Computed values

## ZrCuGa (F-43m), Ti atom occupying a Zr lattice site, site fraction 1/8
HSE results
density of states within about 0.4 eV of the Fermi level: 0.185 states/eV per atom

## Hf5Ta2C7 (C2/m), neutral vacant C site (site 4 of 4), supercell of 42 atoms
r²SCAN results
density of states within about 0.4 eV of the Fermi level: 0.212 states/eV per atom

## (010)-oriented ScBi2S4Cl surface (C2/m), film 9.8 angstroms in thickness
HSE results
ionization potential: 6.3 eV

## (001)-oriented LiLuS2 surface (I41/amd), film 8.1 angstroms in thickness
N12 results
ionization potential: 4.8 eV